{"compound": "underdense amorphous InGaZnO4 of density 5.53 g/cm³", "system": "O atom (neighbours Zn at 1.91 Å (which has 4 O), Zn at 2.04 Å (4 O), In at 2.18 Å (6 O), In at 2.25 Å (5 O)), defect-free, quenched sample 1, 1 eV broadening, energy scale calibrated to ZnO's measured peak", "method": "r2SCAN with half a core hole", "remark": "such values missed their lab check; a learned potential made the glass", "O K-edge onset energy (σ = 0.25 Mb) [eV]": 531.60, "E_centroid (O K-edge XAS, 528–548 eV) [eV]": 538.66, "position of the 1st of 4 absorption peaks at the O K edge [eV]": 533.2, "photon energy of O K-edge absorption peak 2 of 4 [eV]": 536.3, "oxygen K-edge NEXAFS peak position (3rd peak out of 4) [eV]": 539.4, "E_peak (O K-edge XAS, peak 4 of 4) [eV]": 545.7}
{"compound": "amorphous In-Ga-O with In:Ga = 1:1", "system": "O atom (of a hydroxyl; neighbours In at 2.17 Å (which has 5 O), In at 2.34 Å (6 O), In at 2.59 Å (7 O); H at 0.980 Å; 0.98 Å from the defect) at interstitial H (charge +1; as a hydroxyl; nearest metals In at 2.7 Å, In at 2.7 Å, In at 2.9 Å, Ga at 2.9 Å and In at 3.0 Å), 1 eV broadening, energy scale calibrated to ZnO's measured peak", "method": "r2SCAN with half a core hole", "remark": "such values missed their lab check; a learned potential made the glass", "O K-edge onset energy (σ = 0.25 Mb) [eV]": 533.00, "E_centroid (O K-edge XAS, 528–548 eV) [eV]": 539.73, "position of the 1st of 2 absorption peaks at the O K edge [eV]": 537.4, "photon energy of O K-edge absorption peak 2 of 2 [eV]": 540.0}
{"compound": "amorphous In-Ga-Zn oxide (In:Ga:Zn = 3:1:2)", "system": "O atom (neighbours Ga at 1.90 Å (which has 5 O), In at 2.04 Å (5 O), In at 2.20 Å (6 O)), defect-free, quenched sample 2, 1 eV broadening, energy scale calibrated to ZnO's measured peak", "method": "r2SCAN with half a core hole", "remark": "such values missed their lab check; a learned potential made the glass", "O K-edge onset energy (σ = 0.25 Mb) [eV]": 531.52, "E_centroid (O K-edge XAS, 528–548 eV) [eV]": 538.45, "E_peak of the O K-edge absorption (single peak) [eV]": 538.1}
{"compound": "amorphous phase of In-Ga-Zn-O with 4:2:3 cation stoichiometry", "system": "O atom (neighbours Zn at 1.95 Å (which has 4 O), Zn at 1.97 Å (5 O), In at 2.29 Å (6 O), In at 2.52 Å (5 O)), defect-free, quenched sample 4, 1 eV broadening, energy scale calibrated to ZnO's measured peak", "method": "r2SCAN with half a core hole", "remark": "such values missed their lab check; a learned potential made the glass", "O K-edge onset energy (σ = 0.25 Mb) [eV]": 531.11, "E_centroid (O K-edge XAS, 528–548 eV) [eV]": 538.26, "position of the 1st of 2 absorption peaks at the O K edge [eV]": 533.5, "photon energy of O K-edge absorption peak 2 of 2 [eV]": 536.5}